DFT results

zinc blende Ge0.5Si0.5, selenium incorporated on the germanium sublattice (Se_Ge), relaxation time approximation at 300 K, ordered configuration, +1 charge state, spin moment 1 μB, defect density 1e20 cm⁻³, carrier scattering excluded; HSE06 (partly with r2SCAN force constants) + T-matrix and Boltzmann transport (remark: the same calculation in r2SCAN missed its lab check on dopants that give free carriers; leaves out scattering by the defect's spin or reorientation; from a small supercell, whose images affect the defect strongly; the real, disordered material conducts heat much less well); vibrational frequency below which modes carry 50% of the phonon heat flux 1.4 THz; cutoff phonon mean free path for 50% accumulation of κ_lat 360 nm
4H-silicon carbide (space group P6_3mc), cobalt incorporated on the silicon sublattice (Co_Si), 4H phase, Si h site, -2 charge state with 3 unpaired electrons, 1×10²⁰ defects per cm³, without scattering by free carriers, at 300 K in the relaxation time approximation; HSE06 (partly with r2SCAN force constants) + T-matrix and Boltzmann transport (remark: the same calculation in r2SCAN missed its lab check on dopants that give free carriers; the defect's scattering is probably a little low; leaves out scattering by the defect's spin or reorientation; from a small supercell, whose images affect the defect strongly); vibrational frequency below which modes carry 50% of the phonon heat flux 2.6 THz; cutoff phonon mean free path for 50% accumulation of κ_lat 1700 nm
α-Al2O3 (space group R-3c), Na on Al's site, charge -2, no free-carrier scattering, 1e20 defects/cm³, 300 K, relaxation-time approximation; PBEsol (partly with r2SCAN force constants) + T-matrix and Boltzmann transport (remark: the same calculation in r2SCAN missed its lab check on dopants that give free carriers; the defect's scattering is probably a little low); vibrational frequency below which modes carry 50% of the phonon heat flux 4.3 THz; cutoff phonon mean free path for 50% accumulation of κ_lat 54 nm
zinc blende indium arsenide (space group F-43m), germanium incorporated on the arsenic sublattice (Ge_As), charge state -1, free-carrier scattering neglected, defect concentration 1 × 10²⁰ cm⁻³, T = 300 K, RTA; HSE06 (partly with r2SCAN force constants) + T-matrix and Boltzmann transport (remark: the same calculation in r2SCAN missed its lab check on dopants that give free carriers; the defect's scattering is probably a little low; the change in the bonds probably reaches beyond the atoms calculated); vibrational frequency below which modes carry 50% of the phonon heat flux 1.1 THz; cutoff phonon mean free path for 50% accumulation of κ_lat 460 nm
zinc-blende InP (space group F-43m), Cl on P's site, charge +2, no free-carrier scattering, 1e20 defects/cm³, 300 K, relaxation-time approximation; HSE06 (partly with r2SCAN force constants) + T-matrix and Boltzmann transport (remark: the same calculation in r2SCAN missed its lab check on dopants that give free carriers; the defect's scattering is probably a little low); vibrational frequency below which modes carry 50% of the phonon heat flux 0.82 THz; cutoff phonon mean free path for 50% accumulation of κ_lat 720 nm
germanium-I, hafnium substitutional (Hf_Ge), charge state 0, off-center Hf resembling a vacancy-interstitial pair, defect density 1e20 cm⁻³, RTA at 300 K; HSE06 (partly with r2SCAN force constants) + T-matrix and Boltzmann transport (remark: the same calculation in r2SCAN missed its lab check; rough, as its electronic state depends on the k-points); vibrational frequency below which modes carry 50% of the phonon heat flux 0.62 THz; cutoff phonon mean free path for 50% accumulation of κ_lat 650 nm
MgO (space group Fm-3m), P on O's site, neutral, 1 unpaired electron, 1e20 defects/cm³, 300 K, relaxation-time approximation; r2SCAN + T-matrix and Boltzmann transport (remark: this method missed its lab check; leaves out scattering by the defect's spin or reorientation; the change in the bonds probably reaches beyond the atoms calculated); vibrational frequency below which modes carry 50% of the phonon heat flux 5.9 THz; cutoff phonon mean free path for 50% accumulation of κ_lat 24 nm
rutile tin dioxide (space group P4_2/mnm), gallium incorporated on the tin sublattice (Ga_Sn), charge state -1, free-carrier scattering neglected, defect concentration 1 × 10²⁰ cm⁻³, T = 300 K, RTA; HSE06 (partly with r2SCAN force constants) + T-matrix and Boltzmann transport (remark: the same calculation in r2SCAN missed its lab check on dopants that give free carriers; the defect's scattering is probably a little low); vibrational frequency below which modes carry 50% of the phonon heat flux 3.0 THz; cutoff phonon mean free path for 50% accumulation of κ_lat 80 nm
wurtzite GaN (space group P63mc), Na on Ga's site, charge -2, no free-carrier scattering, 1e20 defects/cm³, 300 K, relaxation-time approximation; PBEsol (partly with r2SCAN force constants) + T-matrix and Boltzmann transport (remark: the same calculation in r2SCAN missed its lab check on dopants that give free carriers; the defect's scattering is probably a little low); vibrational frequency below which modes carry 50% of the phonon heat flux 2.3 THz; cutoff phonon mean free path for 50% accumulation of κ_lat 510 nm
zinc-blende BP (space group F-43m), Si on P's site, charge -1, no free-carrier scattering, 1e20 defects/cm³, 300 K, relaxation-time approximation; PBEsol (partly with r2SCAN force constants) + T-matrix and Boltzmann transport (remark: the same calculation in r2SCAN missed its lab check on dopants that give free carriers; the change in the bonds probably reaches beyond the atoms calculated); vibrational frequency below which modes carry 50% of the phonon heat flux 5.2 THz; cutoff phonon mean free path for 50% accumulation of κ_lat 700 nm
indium gallium zinc oxide (ZnInGaO4) (space group R3m), fluorine incorporated on the oxygen sublattice (F_O), ordered cell, site: O (nearest neighbors 1 Ga, 3 Zn), charge state: +1, defect conc.: 1e20 cm^-3, temperature: 300 K, relaxation-time approx., carrier scattering excluded; PBEsol (partly with r2SCAN force constants) + T-matrix and Boltzmann transport (remark: the same calculation in r2SCAN missed its lab check on dopants that give free carriers; the defect's scattering is probably a little low; the real, disordered material conducts heat much less well); vibrational frequency below which modes carry 50% of the phonon heat flux 1.4 THz; cutoff phonon mean free path for 50% accumulation of κ_lat 220 nm
wurtzite beryllium oxide, hydrogen incorporated on the oxygen sublattice (H_O), charge state +1, free-carrier scattering neglected, defect concentration 1 × 10²⁰ cm⁻³, T = 300 K, RTA; r2SCAN + T-matrix and Boltzmann transport (remark: this method missed its lab check on dopants that give free carriers; the defect's scattering is probably a little low); vibrational frequency below which modes carry 50% of the phonon heat flux 8.3 THz; cutoff phonon mean free path for 50% accumulation of κ_lat 51 nm
c-indium oxide, zirconium incorporated on the indium sublattice (Zr_In), indium site of C2 point symmetry, charge q = +1, scattering from mobile carriers omitted, [defect] = 1 × 10²⁶ m⁻³, temperature 300 K, relaxation-time approx.; r2SCAN + T-matrix and Boltzmann transport (remark: this method missed its lab check on dopants that give free carriers; the defect's scattering is probably a little low); vibrational frequency below which modes carry 50% of the phonon heat flux 1.5 THz; cutoff phonon mean free path for 50% accumulation of κ_lat 120 nm
zinc blende aluminum phosphide (space group F-43m), germanium incorporated on the phosphorus sublattice (Ge_P), charge state -1, free-carrier scattering neglected, defect concentration 1 × 10²⁰ cm⁻³, T = 300 K, RTA; r2SCAN + T-matrix and Boltzmann transport (remark: this method missed its lab check on dopants that give free carriers; the defect's scattering is probably a little low); vibrational frequency below which modes carry 50% of the phonon heat flux 2.5 THz; cutoff phonon mean free path for 50% accumulation of κ_lat 140 nm
beta-silicon nitride, boron incorporated on the silicon sublattice (B_Si), charge state -1, free-carrier scattering neglected, defect concentration 1 × 10²⁰ cm⁻³, T = 300 K, RTA; PBEsol (partly with r2SCAN force constants) + T-matrix and Boltzmann transport (remark: the same calculation in r2SCAN missed its lab check on dopants that give free carriers; the defect's scattering is probably a little low; this method makes the pure crystal's conductivity far too high); vibrational frequency below which modes carry 50% of the phonon heat flux 4.3 THz; cutoff phonon mean free path for 50% accumulation of κ_lat 240 nm
diamond cubic silicon (space group Fd-3m), chromium interstitial (Cr_i), defect density 1e20 cm-3, +1 charge state, 5 unpaired spins, 300 K, BTE-RTA, electron-phonon scattering not included; HSE06 (partly with r2SCAN force constants) + T-matrix and Boltzmann transport (remark: the same calculation in r2SCAN missed its lab check on dopants that give free carriers; leaves out scattering by the defect's spin or reorientation); vibrational frequency below which modes carry 50% of the phonon heat flux 1.5 THz; cutoff phonon mean free path for 50% accumulation of κ_lat 2000 nm
zinc blende gallium arsenide (space group F-43m), strontium incorporated on the gallium sublattice (Sr_Ga), charge state -1, off-center Sr, free-carrier scattering neglected, defect concentration 1×10²⁰ cm⁻³, 300 K, RTA; HSE06 (partly with r2SCAN force constants) + T-matrix and Boltzmann transport (remark: the same calculation in r2SCAN missed its lab check on dopants that give free carriers; the defect's scattering is probably a little low; from a small supercell, whose images affect the defect strongly); vibrational frequency below which modes carry 50% of the phonon heat flux 2.3 THz; cutoff phonon mean free path for 50% accumulation of κ_lat 70 nm
diamond (carbon), copper interstitial (Cu_i), charge state +1, free-carrier scattering neglected, defect concentration 1 × 10²⁰ cm⁻³, T = 300 K, RTA; HSE06 (partly with r2SCAN force constants) + T-matrix and Boltzmann transport (remark: the same calculation in r2SCAN missed its lab check on dopants that give free carriers; may not be converged in the phonon mesh; from a small supercell, whose images affect the defect strongly); vibrational frequency below which modes carry 50% of the phonon heat flux 12 THz; cutoff phonon mean free path for 50% accumulation of κ_lat 91 nm
cubic boron arsenide, titanium incorporated on the boron sublattice (Ti_B), neutral, 1 unpaired electron, Ti relaxed off the site, like an interstitial beside a vacancy, 1e20 defects/cm³, 300 K, relaxation-time approximation; HSE06 (partly with r2SCAN force constants) + T-matrix and Boltzmann transport (remark: the same calculation in r2SCAN missed its lab check; leaves out scattering by the defect's spin or reorientation; rough, as its electronic state depends on the k-points); vibrational frequency below which modes carry 50% of the phonon heat flux 1.1 THz; cutoff phonon mean free path for 50% accumulation of κ_lat 2500 nm
BN (space group F-43m), P on B's site, charge +2, no free-carrier scattering, 1e20 defects/cm³, 300 K, relaxation-time approximation; r2SCAN + T-matrix and Boltzmann transport (remark: this method missed its lab check on dopants that give free carriers; the defect's scattering is probably a little low); vibrational frequency below which modes carry 50% of the phonon heat flux 7.5 THz; cutoff phonon mean free path for 50% accumulation of κ_lat 380 nm
rutile germanium dioxide, indium incorporated on the germanium sublattice (In_Ge), charge state -1, free-carrier scattering neglected, defect concentration 1 × 10²⁰ cm⁻³, T = 300 K, RTA; r2SCAN + T-matrix and Boltzmann transport (remark: this method missed its lab check on dopants that give free carriers; the defect's scattering is probably a little low); vibrational frequency below which modes carry 50% of the phonon heat flux 3.9 THz; cutoff phonon mean free path for 50% accumulation of κ_lat 63 nm
wurtzite zinc oxide (space group P6_3mc), titanium incorporated on the zinc sublattice (Ti_Zn), charge state +2, free-carrier scattering neglected, defect concentration 1 × 10²⁰ cm⁻³, T = 300 K, RTA; PBEsol (partly with r2SCAN force constants) + T-matrix and Boltzmann transport (remark: the same calculation in r2SCAN missed its lab check on dopants that give free carriers; the defect's scattering is probably a little low); vibrational frequency below which modes carry 50% of the phonon heat flux 1.8 THz; cutoff phonon mean free path for 50% accumulation of κ_lat 140 nm
zinc blende aluminum arsenide (space group F-43m), titanium incorporated on the aluminum sublattice (Ti_Al), charge state +1, free-carrier scattering neglected, defect concentration 1 × 10²⁰ cm⁻³, T = 300 K, RTA; r2SCAN + T-matrix and Boltzmann transport (remark: this method missed its lab check on dopants that give free carriers; the defect's scattering is probably a little low); vibrational frequency below which modes carry 50% of the phonon heat flux 1.8 THz; cutoff phonon mean free path for 50% accumulation of κ_lat 260 nm